{"compound": "CrNbO6Sr2", "space_group": "No. 12", "system": "neutral O monovacancy (V_O) (5-fold site), 30 atoms per supercell, pure elements as reference", "method": "HSE06", "remark": "not the ground state; doubtful: it includes the strain energy of another functional's geometry", "formation energy E_f [eV]": 5.66}
{"compound": "CaCo2As2", "space_group": "I4/mmm", "system": "neutral As vacancy, 25-atom cell, from the pure elements", "method": "SevenNet-l3i5 (machine-learned potential)", "formation energy E_f [eV]": 2.47}
{"compound": "Cs2PSe5", "space_group": "No. 2", "system": "neutral Se monovacancy (V_Se) (site 5 of 5), 32 atoms per supercell, pure elements as reference", "method": "r2SCAN", "formation energy E_f [eV]": 0.41}
{"compound": "Ge4Ru3W", "space_group": "No. 146", "system": "neutral Ru monovacancy (V_Ru), 32 atoms per supercell, pure elements as reference", "method": "HSE06", "remark": "doubtful: it includes the strain energy of another functional's geometry", "formation energy E_f [eV]": 1.44}
{"compound": "AgBaPdSr", "space_group": "No. 216", "system": "neutral Ba monovacancy (V_Ba), 32 atoms per supercell, pure elements as reference", "method": "LDA", "remark": "doubtful: it includes the strain energy of another functional's geometry", "formation energy E_f [eV]": 2.38}
{"compound": "AsLaNRu", "space_group": "No. 129", "system": "neutral native La interstitial (La_i), 32 atoms per supercell, pure elements as reference", "method": "PBEsol", "formation energy E_f [eV]": 2.60}
{"compound": "C3Ge6Si5", "space_group": "No. 8", "system": "neutral Si monovacancy (V_Si) (site 5 of 5), 28 atoms per supercell, pure elements as reference", "method": "MACE-MPA-0 (machine-learned potential)", "remark": "doubtful: it relaxed to a cell whose proportions differ from the given one's by over 8%", "formation energy E_f [eV]": 0.90}
{"compound": "As3Ga8P5", "space_group": "No. 1", "system": "neutral P monovacancy (V_P) (site 5 of 5), 32 atoms per supercell, pure elements as reference", "method": "LDA", "remark": "doubtful: it includes the strain energy of another functional's geometry", "formation energy E_f [eV]": 3.48}
{"compound": "Pb6Se3Sn2Te5", "space_group": "No. 38", "system": "neutral native Pb interstitial (Pb_i), 32 atoms per supercell, pure elements as reference", "method": "r2SCAN", "formation energy E_f [eV]": 2.37}
{"compound": "CaLa6Te8", "space_group": "I4/mmm", "system": "neutral H interstitial, 30-atom cell, from the pure elements", "method": "PBEsol", "formation energy E_f [eV]": -0.03}
{"compound": "Cs2Au2SnS4", "space_group": "Fddd", "system": "neutral H interstitial, 36-atom cell, from the pure elements", "method": "r2SCAN", "formation energy E_f [eV]": 1.07}
{"compound": "MgIrRhAl", "space_group": "F-43m", "system": "neutral Ir-on-Rh antisite, 32-atom cell, from the pure elements", "method": "PBEsol", "formation energy E_f [eV]": 0.35}
{"compound": "Ru3ScSn2", "space_group": "No. 164", "system": "neutral antisite Sc on the Sn sublattice (Sc_Sn) (site 1 of 3), 36 atoms per supercell, pure elements as reference", "method": "HSE06", "remark": "doubtful: it includes the strain energy of another functional's geometry", "formation energy E_f [eV]": 0.21}
{"compound": "B2MnO6Sr", "space_group": "No. 148", "system": "neutral antisite B on the Mn sublattice (B_Mn), 40 atoms per supercell, pure elements as reference", "method": "HSE06", "remark": "doubtful: it includes the strain energy of another functional's geometry", "formation energy E_f [eV]": 2.70}
{"compound": "Cu3Pt2", "space_group": "No. 12", "system": "neutral Cu monovacancy (V_Cu) (site 2 of 2), supercell of 30 atoms, under copper-rich conditions", "method": "HSE06", "remark": "doubtful: it includes the strain energy of another functional's geometry", "formation energy E_f [eV]": 1.42}
{"compound": "AlCo5NbTi", "space_group": "No. 123", "system": "neutral antisite Nb on the Ti sublattice (Nb_Ti), 32 atoms per supercell, pure elements as reference", "method": "PBEsol", "formation energy E_f [eV]": 1.04}